Calculated properties

Ru2Ga3 in I4/mmm; HSE06; frequency of the lowest Γ-point optical mode (negative values denote imaginary frequencies): 112.7 cm⁻¹
tetragonal Zn$_2$GeTe$_4$ in I-42m, [100] axis strained uniaxially by +0.75%; MACE-MPA-0+D3(BJ) (machine-learned potential); volume per atom: 29.8 Å^3/atom
trigonal ZnCd$_5$Se$_2$Te$_4$ in P3m1; r2SCAN0; volume per atom: 31.5 Å^3/atom
CrF4 in P21/c; r2SCAN+rVV10; average distance from the Cr site to its 6 nearest neighbors: 1.838 Å
BaCuBi in P-6m2; AM05 (remark: without LO-TO splitting); highest-frequency Γ mode without LO–TO splitting: 167 cm⁻¹
CdPbO3 in R-3; PBEsol; volume per atom: 13.9 Å^3/atom
BaSe2S in Cc; LDA (remark: doubtful: it relaxed to a cell whose proportions differ from the given one's by over 8%); E$_f$: -1.11 eV per atom
tetragonal manganese aluminum germanide (MnAlGe) in I4mm; PET-OMat-S (machine-learned potential); E$_f$: -0.20 eV per atom
tetragonal Pt$_2$Mn$_3$ in P4/mmm; r²SCAN (remark: not the ground state; doubtful; without LO-TO splitting); highest-frequency Γ mode without LO–TO splitting: 261 cm⁻¹
monoclinic VCuO$_3$ in Cm; RPA@r2SCAN (remark: doubtful: it includes the strain energy of another functional's geometry); E$_f$: -1.70 eV per atom
tetragonal AgRb$_2$F$_5$ in P4/mmm; PBEsol; B$_0$: 19 GPa
Ti4Cu in I4/mmm; PBEsol; volume per atom: 15.5 Å^3/atom
Mo3In in Pm-3n; r²SCAN; frequency of the lowest Γ-point optical mode (negative values denote imaginary frequencies): 96.97 cm⁻¹
In5Ga2Sb3As4 in R3m, -1.2% uniaxial strain along [0001]; CHGNet 0.3.0 (machine-learned potential); E(ε) − E(0): 0.264 meV atom⁻¹; uniaxial stress (+ tensile, − compressive): -0.212 GPa
trigonal SnSrSeO$_6$ in P312, fixed CaSnSeO$_6$ cell; r2SCAN+D3(BJ); theoretical energy gap: 3.31 eV
rhombohedral In$_2$MgP$_2$ in R-3m; r²SCAN; frequency of the lowest Γ-point optical mode (negative values denote imaginary frequencies): 65.20 cm⁻¹
tetragonal Au$_2$ScYMg in I-4m2; mBEEF (remark: doubtful: it includes the strain energy of another functional's geometry); E$_f$: -0.78 eV per atom
monoclinic magnesium dicarbide (MgC$_2$) in C2/m; PBEsol; ε(0): 12.7
tetragonal GaTlLi$_2$S$_4$ in I-4; r²SCAN; E$_f$: -1.00 eV per atom
rhombohedral Hg$_3$MgSeTe$_3$ in R3m; HSE06; theoretical direct band gap: 0.425 eV
cubic ordered Mg$_{0.5}$Zn$_{0.5}$Pt$_3$ in Fm-3m; rSCAN; E$_f$: -0.49 eV per atom
tetragonal Rb$_4$OCl$_2$ in I4/mmm; SevenNet-l3i5 (machine-learned potential) (remark: without LO-TO splitting); highest-frequency Γ mode without LO–TO splitting: 240 cm⁻¹
orthorhombic Ga$_2$AlCa in Cmcm; PBEsol; E$_f$: -0.37 eV per atom
monoclinic In$_2$AlMgSr$_2$ in Cm; PBEsol; E$_f$: -0.36 eV per atom